Compound & Space group & Case & Functional & Remark & Result \\
\hline
Ga₃In₄As₄Sb₃ & P1, no. 1 & - & GGA-PBEsol & - & calculated electronic gap between occupied and empty levels 0.000 eV \\
ZrSiC2 & P3m1 & V substituting for Zr (site 3 of 3), 16.7% V & HSEsol & doubtful: the step to a band edge, which was taken from another method's bands, may not hold here & calculated electronic gap between occupied and empty levels 0.000 eV \\
GaB₂As₃ & P3m1, no. 156 & Liᵢ[0] defect, 24-atom cell & r²SCAN & - & calculated electronic gap between occupied and empty levels 0.000 eV \\
InGa4P5 & Cm & neutral Ga vacancy (site 3 of 4), 30-atom cell & PBE+D3 & - & calculated electronic gap between occupied and empty levels 0.000 eV \\
GaIn₃P₂As₂ & Amm2, no. 38 & As_In[0] defect (site 1 of 2), 32-atom cell & r²SCAN & - & calculated electronic gap between occupied and empty levels 0.000 eV \\
Ge₃Si & P3m1, no. 156 & P_Ge defect (site 5 of 6), 1 in 24 & GGA-PBEsol & - & calculated electronic gap between occupied and empty levels 0.000 eV \\
In2Ga2SSe3 & P3m1 & As substituting for Se (site 2 of 3), 8.33% As & PBE+D3(BJ) & doubtful: the moment doesn't fit the electron count, so bands are partly filled on this k-mesh & calculated electronic gap between occupied and empty levels 0.000 eV \\
SrF2 & Pnma & O substituting for F (3-fold site), 1 in 16 & PBE0@PBE & - & calculated electronic gap between occupied and empty levels 4.478 eV; net μ_spin per cell 1 μ_B; largest on-site spin moment 0.505 μ_B \\
zinc-blende GaSb & - & Pb_Ga defect, 1 in 16 & DFT-LDA & - & calculated electronic gap between occupied and empty levels 0.000 eV \\
In5GaN6 & P3m1 & O substituting for N (site 6 of 6), 5.56% O & GGA-PBEsol & - & calculated electronic gap between occupied and empty levels 0.000 eV \\
Zn₄RbAs₃ & P4/mmm, no. 123 & Asᵢ[0] defect, 32-atom cell & r²SCAN & - & calculated electronic gap between occupied and empty levels 0.000 eV \\
ZnO & I4/mmm & Fe substituting for Zn, under -0.8% of biaxial strain in the (001) plane, 25% Fe & GGA-PBE & - & calculated electronic gap between occupied and empty levels 0.000 eV \\